Computed values

Task: estimate the HSE06 on r²SCAN geometries result for an O atom (bonded to 1 In, 1 Ga and 1 Zn; 3.98 Å from the defect) at an O vacancy holding one H (charge -1; as H on metal; the missing O was bonded to 2 In, 1 Ga and 1 Zn; nearest metals Zn at 1.8 Å, Ga at 2.0 Å, In at 2.2 Å, In at 2.6 Å and In at 3.3 Å) in amorphous In-Ga-Zn-O (In:Ga:Zn = 3:2:1) (remark: such values missed their lab check; a learned potential made the glass; it may ionize in a larger cell; metals trap two of the electrons, and in HSE06 such forms are almost never as stable as charge +1; includes a lasting rearrangement of the glass).
Answer: quadrupole coupling C_Q of ¹⁷O 6.74 MHz

Q: What does rev-vdW-DF2 give for an ordered monolayer of the carboxylic acid C13H23F3O2 (R-COOH → RCOO* + ½ H2, R = 12,12,12-trifluorododecyl) on bare Al(111) substrate (4.15 molecules per nm², 2 per cell) (remark: this kind of calculation missed its lab check; such tilts were far too large)?
A: The mean tilt of the tails from the surface normal is 41.5 degrees.

Task: estimate the ωB97M-V//ωB97X-D3(BJ) result for gas-phase electron-impact dissociative ionization of NbF5·THF to neutral NbF4·THF + F⁺, with 2 electrons outgoing (thf: tetrahydrofuran) (remark: not checked against measurements).
Answer: thermochemical threshold energy at 0 K 22.80 eV

Q: What does rev-vdW-DF2 give for the reaction Ni(tmeda)(C2H5)Cl* → Ni(tmeda)Cl* + C2H5* on Ni(111) (tmeda: tetramethylethylenediamine) (remark: the barrier may be too low, as DFT didn't follow the whole path)?
A: The Ni-C distance in the transition state (breaking bond) is 2.44 Å, the magnitude of the transition state's imaginary frequency (rigid slab) is 114 cm-1, the net Bader charge on the adsorbate in the transition state is -0.21 e and the zero-point correction to the forward barrier is -0.01 eV.

Q: What does r²SCAN+rVV10//rev-vdW-DF2 give for TiCl4 adsorbed on Al-terminated Al3Ti(110) precovered with 10.0 Cl per nm² (1.4 nm² cell) (remark: the same calculation in rev-vdW-DF2 missed its lab check on clean surfaces; the surface itself rearranges; an adsorbed state may be short-lived; the layer has a lower arrangement that the search missed; may include a further rebuilding of the surface; it binds differently on the clean surface)?
A: The change in adsorption energy from the clean surface (positive if weaker) is 2.06 eV.

Q: What does binary-encounter-Bethe (BEB) theory on G0W0 levels//ωB97X-D3(BJ) give for gaseous MoCl4 (name: molybdenum tetrachloride) (remark: not checked against measurements)?
A: The total electron-impact ionization cross section at 70 eV is 18.2 Å², the total electron-impact ionization cross section at 100 eV is 17.5 Å², the total electron-impact ionization cross section at 200 eV is 13.6 Å², the total electron-impact ionization cross section at 500 eV is 7.86 Å² and the total electron-impact ionization cross section at 1000 eV is 4.73 Å².

Task: estimate the PBE0-D3(BJ)/SMD//B3LYP-D4 result for the aq. reaction producing HCl + SiH2(OH)(OSiH3) from HOCl + SiH2(OH)(SiH3) (undissociated molecules at 1 mol/L in pure water, no explicit solvent) (remark: checked against only a few measurements).
Answer: Gibbs energy of reaction at 25 °C -426.9 kJ/mol

Q: What does r2SCAN give for decohesion between adjacent (110) planes in Pb (Fm-3m, No. 225) (cut between atomic planes 1.77 Å apart)?
A: The density of broken bonds is 34.0 per nm² and the longitudinal elastic stiffness along the plane's normal is 63 GPa.

Task: estimate the HSE06 ΔSCF on r²SCAN+rVV10 geometries result for a surface Hf atom (bonded to 6 O, and to N of the adsorbate; 1.0 Å below the adsorbate-free surface's top heavy atom; one of 2 alike) beside the adsorbed product of the step O-H* + ZrCp(NMe2)3 → O-Zr(C5H5)(NMe2)2* + HNMe2 on hydroxylated monoclinic HfO2(001), with 7.6 bridging OH per nm² (coverage 0.95 per nm²) (remark: its lab check passed, but had no case like this; the product may have lower forms; less sure for a transition metal in a compound).
Answer: core-level Hf 4f7/2 binding-energy shift (relative to the substrate's own line) 0.10 eV

Task: estimate the HISS result for Zn on Si's site next to interstitial Si in diamond cubic Si (Fd-3m) (net spin 0 μB at charge +2 and 1 μB at charge +1) (remark: it has rearranged away from the named sites; this method missed its lab check).
Answer: transition level above valence band (+2/+1) 0.53 eV and transition level below conduction band (+2/+1) 0.89 eV

Task: estimate the r2SCAN result for InN:S (P6_3mc, N_S = 4.5×10²⁰ cm⁻³, substitutional on 1.39% of the N sublattice) (periodic array of neutral dopants, at the undoped r2SCAN lattice, no spin-orbit coupling) (remark: not checked against measurements).
Answer: number of free electrons per dopant 1

Q: What does r2SCAN give for Cu_i at the ⟨c⟩ screw threading dislocation core in GaN (P63mc, No. 186) (Burgers vector [0001], line along [0001], lowest core structure found, one defect per 10.4 Å of line)?
A: The distance from Cu to its nearest atom (at the core, charge +1) is 1.80 Å, the Löwdin charge of Cu (at the core, charge +1) is 1.00 e, the distance of its best site from the core's centre (charge +1) is 1.0 Å and the excess Voronoi volume of its best site in the clean core (charge +1) is 0.1 %.

Task: estimate the ωB97M-V//ωB97X-D3(BJ) result for the gas-phase dissociative ionization e⁻ + TeCl(OtBu) → TeCl + OtBu⁺ (rearranged) + 2 e⁻ (remark: not checked against measurements).
Answer: thermochemical threshold energy at 0 K 8.09 eV

Task: estimate the PBE0-D3(BJ)/SMD//B3LYP-D4 result for H2F3⁻-mediated Si–O bond scission in the SiO2 model cluster Si(OSiH3)2(OH)-OH in water (3 further explicit waters, etchant at 1 mol/L, associative path) (remark: this method missed its lab check).
Answer: Gibbs energy of the reactant complex relative to the separated reactants (25 °C) 10.5 kJ/mol, Gibbs energy of the first transition state relative to the separated reactants (Si-F forms and H transfer, 25 °C) 56.5 kJ/mol, Gibbs energy of the intermediate relative to the separated reactants (adduct, 25 °C) 29.4 kJ/mol, Gibbs energy of the second transition state relative to the separated reactants (Si-O breaks, 25 °C) 37.8 kJ/mol and Gibbs energy of the product complex relative to the separated reactants (25 °C) 8.7 kJ/mol

Task: estimate the r2SCAN result for interstitial O in amorphous In-Ga-Zn oxide (In:Ga:Zn = 4:1:1) (at a site where it rests at charge 0 as a peroxide ion, with O bonded to Zn at 2.01 Å, In at 2.21 Å, In at 2.65 Å, and O bonded to In at 2.20 Å, In at 2.26 Å, Fermi level at the conduction band minimum, against ½O2) (remark: a learned potential made the glass; not checked against measurements, and a related check on crystals missed; a single hole may be bound too weakly; one site in one model; includes a lasting rearrangement of the glass).
Answer: formation energy (charge -1) 0.17 eV

Task: estimate the RPBE//rev-vdW-DF2 result for atomic Cl adsorbed on Si-terminated TaSi2(10-12) precovered with 7.9 Br per nm² (1.53 nm² cell) (remark: the same calculation in rev-vdW-DF2 missed its lab check on clean surfaces; the surface itself rearranges; the layer rearranges into a lower form than its reference; may include a further rebuilding of the surface).
Answer: adsorption energy (negative if bound) -1.93 eV and change in adsorption energy from the clean surface (positive if weaker) 1.18 eV

Q: What does rev-vdW-DF2 give for the reaction RhO(EtCp)* → RhO* + (EtCp)* on Rh(100) (remark: this method missed its lab check; a bond is so stretched that an adsorbate may be little more than its pieces; further bonds break past the saddle)?
A: The activation barrier from the adsorbed reactant is 0.57 eV.

Task: estimate the HSE06 result for a Hf-for-La substitution paired with a Hf-for-La substitution in hexagonal La2O3 (P-3m1, No. 164) (charge -1, spin 1/2, about C1 symmetry, nucleus: O with 4 La at 2.32 to 2.39 Å, 4.5 Å from the atom with the most spin) (remark: this charge is never the stable one; the cell is far too small for this state).
Answer: isotropic ¹⁷O hyperfine coupling a -2.41 MHz, axial ¹⁷O hyperfine coupling b (A∥ = a + 2b) -3.66 MHz, quadrupole coupling eQVzz/h of ¹⁷O 0.84 MHz, field-gradient asymmetry η 0.57, net spin on the atom (in its Voronoi cell) 0.070 electrons and net p spin on the atom (in its PAW sphere) 0.014 electrons

Q: What does PBEsol on HSE06 geometries give for Ge on Al's site next to N on O's site in α-Al2O3 (R-3c) (charge -1, spin 1/2, about C1 symmetry, nucleus: Al with 6 O at 1.84 to 2.00 Å, 3.42 Å from the atom with the most spin) (remark: this charge is never the stable one)?
A: The quadrupole coupling eQVzz/h of ²⁷Al is -4.22 MHz and the net spin on the atom (in its Voronoi cell) is 0.005 electrons.

Q: What does HSE06 give for Si on As's site next to Si on As's site in zinc-blende GaAs (F-43m) (charge -1, spin 1/2, about C2v symmetry, nucleus: As with 4 Ga at 2.45 to 2.49 Å, 4.01 Å from the atom with the most spin, mean of 2 alike) (remark: probably depends on the cell's size)?
A: The quadrupole coupling eQVzz/h of ⁷⁵As is 15.6 MHz, the field-gradient asymmetry η is 0.56, the net spin on the atom (in its Voronoi cell) is 0.049 electrons, the net s spin on the atom (in its PAW sphere) is 0.001 electrons and the net p spin on the atom (in its PAW sphere) is 0.029 electrons.

Q: What does r²SCAN+rVV10 give for acetic acid adsorbed on Ge(111), with one Cl on each top Ge atom (coverage 0.80 per nm², intact)?
A: The shortest nonbonded distance from adsorbate O to surface Cl is 3.19 Å, the largest change in C-H bond length on adsorption is 0.003 Å, the largest change in C-O bond length on adsorption is 0.002 Å and the largest change in O-H bond length on adsorption is 0.001 Å.

Task: estimate the TASK on r²SCAN geometries result for GaAlAs2 (P-4m2) at a substitutional C doping level of 1.4×10²¹/cm³ (12.5% of Al positions) (ordered alloy, periodic array of neutral dopants, at the undoped r2SCAN lattice, no spin-orbit coupling) (remark: not checked against measurements).
Answer: shift of the valence band edge on doping (aligned at the host's cores) 0.035 eV, spectral weight kept by the valence band edge 95 %, share of the valence band edge on C 1.2 %, spin splitting of the valence band edge (minority minus majority) 0.033 eV, shift of the conduction band edge on doping (aligned at the host's cores) -0.112 eV and spectral weight kept by the conduction band edge 88 %

Task: estimate the HSE06 on r²SCAN geometries result for an In atom (bonded to 6 O at 2.12 to 2.31 Å) in amorphous ternary oxide containing indium and gallium in a mole ratio of 1 to 1 (defect-free, quenched sample 8) (remark: such values missed their lab check, which had only other elements; a learned potential made the glass).
Answer: quadrupole coupling C_Q of ¹¹⁵In -215 MHz

Q: What does transition-state theory with Eckart tunneling on ωB97M-V//ωB97X-D3(BJ) give for the gas-phase abstraction MoH2(EtCp)2 + CH3 → MoH2(cyclo[C(CH2CH2)CHCHCHCH])(EtCp) + CH4 (remark: not checked against measurements)?
A: The log10 of the reaction probability per collision (100 °C, high-pressure limit) is -11.3, the log10 of the reaction probability per collision (200 °C, high-pressure limit) is -10.1, the log10 of the reaction probability per collision (300 °C, high-pressure limit) is -9.1 and the log10 of the reaction probability per collision (400 °C, high-pressure limit) is -8.4.

Q: What does RPBE//r²SCAN+rVV10 give for the etch step *OH + *OH → *O + H2O(g) (H2O forming from OH and a neighbouring OH; once the site has reacted with 2 HCl) on (110) face of rutile TiO2 without adsorbates (1.15 nm² cell) (remark: not checked against measurements; a better way to the gas may need less; sensitive to the slab's thickness; the initial surface may have a lower form)?
A: The overall barrier (largest rise from any state to a later one, desorption included) is 1.15 eV.

Task: estimate the PBEsol ΔSCF on r²SCAN geometries result for a P-for-Si substitution paired with an Al-for-Si substitution in 4H-SiC (4H polytype, charge 0, on the Si site with 4 C at 1.88 to 1.89 Å, atom: P with 4 C at 1.77 to 1.83 Å, part of the defect) (remark: such values missed their lab check, which had only other elements).
Answer: core-level P 2p binding-energy shift (relative to P on Si's site at charge +1) -0.48 eV

Q: What does r2SCAN give for a Ga atom (bonded to 4 O at 1.79 to 1.92 Å) in Ga2O3 in the amorphous state (defect-free, quenched sample 7) (remark: such values missed their lab check; a learned potential made the glass)?
A: The quadrupole coupling C_Q of ⁷¹Ga is -19.1 MHz and the field-gradient asymmetry η is 0.61.

Task: estimate the r2SCAN result for an isolated 0.59 nm thick (001) slab of TaAs (I41md, No. 109) (4 atomic layers, unlike faces with the top one Ta-terminated, with 8.4 F atoms/nm² adsorbed in an ordered layer on the top face, 300 K, current along the less conductive in-plane <100> axis) (remark: not checked against measurements).
Answer: ballistic conductance per width (Fermi level shifted by -0.2 eV) 3.48 G₀/nm, ballistic conductance per width (Fermi level shifted by -0.1 eV) 3.33 G₀/nm, ballistic conductance per width (Fermi level shifted by +0.1 eV) 2.78 G₀/nm and ballistic conductance per width (Fermi level shifted by +0.2 eV) 2.78 G₀/nm

Q: What does r²SCAN+rVV10//rev-vdW-DF2 give for MoBr4 on the Si-terminated tetragonal MoSi2(112) surface at an initial Br coverage of 6.5 atoms/nm² (1.24 nm² cell) (remark: the same calculation in rev-vdW-DF2 missed its lab check on clean surfaces; the surface itself rearranges; it may split as it lands; the layer has a lower arrangement that the search missed; it binds differently on the clean surface)?
A: The change in adsorption energy from the clean surface (positive if weaker) is 2.48 eV.

Q: What does binary-encounter-Bethe (BEB) theory on Hartree-Fock orbitals with an ωB97M-V threshold give for gaseous SnCl3(hfac) (name: trichloro(hexafluoroacetylacetonato)tin) (remark: not checked against measurements)?
A: The total electron-impact ionization cross section at 100 eV is 25.3 Å², the total electron-impact ionization cross section at 200 eV is 21.8 Å², the total electron-impact ionization cross section at 500 eV is 13.7 Å² and the total electron-impact ionization cross section at 1000 eV is 8.54 Å².

Q: What does PBEsol give for polar orthorhombic (Pca21) ZrO2 with Ga on 6.25% of the cation sites and compensating vacancies on 1.56% of the O sites ((001) film at +3% biaxial strain, one quasi-random Zr30Ga2O63 cell, uniform polarization reversal with oxygen crossing the cation planes, through Pbcm) (remark: not checked against measurements; the polar phase is strongly distorted)?
A: The switching barrier is 160.0 meV per formula unit, the energy of the reversed state relative to the start, with the dopants left in place is 6.5 meV per formula unit and the spontaneous polarization (half the charge switched along c) is 75.9 μC/cm².

Task: estimate the r²SCAN ΔSCF on r²SCAN+rVV10 geometries result for a C atom (in C6H16NSi; bonded to 3 H and C; one of 4 alike) of reacted SiH3(NiPr2) (split into C6H16NSi (on O) and H (on Mo)) on O-covered Mo(110) (0.50 ML, threefold sites, 2×1) (coverage 0.89 per nm²) (remark: not checked against measurements; other products may be lower; the hole is probably overscreened in this small cell).
Answer: core-level C 1s binding-energy shift (relative to C bonded to 3 H and C in gaseous SiH3(NiPr2), after adding the adsorbate-free surface's work function) 0.13 eV